Calculated properties

perovskite SrHfO3 with 1 Zn for Hf and 1 O vacancy in 8 formula units, lowest arrangement found, stress-free, space group P1, pseudocubic axes a ≤ b ≤ c; LDA (remark: not checked against measurements; includes local shifts around the defects); site-averaged Hf polar displacement δ_a: 0.036 Å; site-averaged Hf polar displacement δ_b: 0.013 Å; average c-axis polar displacement of hafnium atoms: 0.007 Å; ionic polarization P_ion (nominal charges): 4.7 μC/cm2
perovskite SrHfO3 with 1 Bi for Sr and 1 Li for Sr in 8 formula units, lowest arrangement found, stress-free, space group Pm, pseudocubic axes a ≤ b ≤ c; PBEsol (remark: not checked against measurements; includes local shifts around the defects); site-averaged Hf polar displacement δ_a: 0.054 Å; site-averaged Hf polar displacement δ_b: 0.033 Å; average c-axis polar displacement of hafnium atoms: 0.000 Å